r2SCAN+rVV10 run on InGa5Se4S2 (Cm, monoclinic) finished: shear modulus μ = 17 GPa, Young's modulus E = 42 GPa
r²SCAN run on KHg4InGa4Se6S6 (P1, triclinic) finished: shear modulus μ = 15 GPa, Young's modulus E = 40 GPa
r²SCAN run on Ti2FeCd2 (I4/mmm) finished: shear modulus μ = 38 GPa, Young's modulus E = 100 GPa
r2SCAN+rVV10 run on SnSeS (Pnma, orthorhombic) finished: shear modulus μ = 25 GPa, Young's modulus E = 64 GPa
r²SCAN run on Na3B4C32 (P2/m, monoclinic) finished: shear modulus μ = 78 GPa, Young's modulus E = 189 GPa
r²SCAN run on CoPd2 (I4/mmm) finished: shear modulus μ = 70 GPa, Young's modulus E = 186 GPa
r²SCAN run on M-NdTaO4 finished: shear modulus μ = 68 GPa, Young's modulus E = 177 GPa
r²SCAN run on Ru2TiAl (Pmma, orthorhombic) finished: shear modulus μ = 108 GPa, Young's modulus E = 279 GPa
r2SCAN+U run on T′-La2CuO4 (I4/mmm) finished: shear modulus μ = 65 GPa, Young's modulus E = 169 GPa; vs experimental value: La2CuO4 (Cmce): shear modulus 62.92 GPa (ceramic, corrected to zero porosity), Young's modulus 152 GPa (ceramic, corrected to zero porosity)
GGA-PBEsol run on LaNiIn (Pnma, orthorhombic) finished: shear modulus μ = 26 GPa, Young's modulus E = 71 GPa
r²SCAN run on Ti4IrSe8 (P-3m1, trigonal) finished: shear modulus μ = 47 GPa, Young's modulus E = 115 GPa
r2SCAN+rVV10 run on KLiY2Ge2S6 (P-1, triclinic) finished: shear modulus μ = 17 GPa, Young's modulus E = 42 GPa